Calculated properties

compound	space group	system	theory	energy relative to the unstrained structure [meV per atom]	average in-plane stress (tensile positive) [GPa]
Si₅Ge₂Sn₃	Cm, monoclinic	+2% equibiaxial strain in (001)	DFT (LDA)	7.489	2.535